dissociation of adsorbed CH3C(CH3)CH3 into adsorbed CH3C(CH2)CH3 and H on Ru(10-11)
functional: harmonic transition-state theory on RPBE//rev-vdW-DF2
log10 of the forward rate constant in s⁻¹ (200 °C): 13.0
log10 of the forward rate constant in s⁻¹ (300 °C): 13.1
log10 of the forward rate constant in s⁻¹ (400 °C): 13.1
log10 of the backward rate constant in s⁻¹ (300 °C, per site at unit coverages): 5.4

the reaction C2H5* → C2H4* + H* on Mo(321)
functional: harmonic transition-state theory on RPBE//rev-vdW-DF2
log10 of the forward rate constant in s⁻¹ (200 °C): 11.7
log10 of the forward rate constant in s⁻¹ (300 °C): 12.0
log10 of the forward rate constant in s⁻¹ (400 °C): 12.1
log10 of the backward rate constant in s⁻¹ (300 °C, per site at unit coverages): 11.6